compound; symmetry; system; functional; GGA-RPBE energy gap [eV]
Zn8Si18O41(BO3)2; C2, #5; compare: mixture; RPBE; 3.66
LuZrCdTl5; P4/mmm, #123; compare: mixture; RPBE; 0.00
Li2NiSi; F-43m; compare: mixture; RPBE; 0.00